DFT results

- Pt10CdSbSi2 [I4/mmm]: DFT-HSE06 theoretical energy gap 0.00 eV
- Sr4N2BrI [R-3m], P substituting for N, 1 in 8: rev-vdW-DF2 (remark: doubtful: it includes the strain energy of another functional's geometry) substitutional energy -0.17 eV
- AgO3Te [#11], Cd(Ag) center (6-fold site), 1/8 substitution: DFT-r2SCAN theoretical maximum gap around the Fermi energy 1.319 eV, theoretical energy gap between occupied and unoccupied states 0.000 eV
- AgAl5 [P3m1], neutral B interstitial, 48-atom cell: MS1 near-Fermi-level density of states (DOS, window half-width ≈ 0.4 eV) 0.355 states/eV per atom
- Zn2ZrF8 [C2/m], (001) surface, 12.8 Å film: SCAN+rVV10 conduction band minimum below the vacuum level 3.39 eV
- Cl6Pb2Pd [#14], (001) surface, 4.0 Å thick layer: DFT-r2SCAN theoretical energy gap 2.05 eV
- BeP2 [C2/c]: DFT-PBEsol V/N 15.5 Å³ per atom
- Ga7InP8 [#38], neutral Va(Ga) center (site 3 of 4), 32-atom cell, μi = μi(pure element): DFT-HSE06 (remark: doubtful: it includes the strain energy of another functional's geometry) E_form 5.27 eV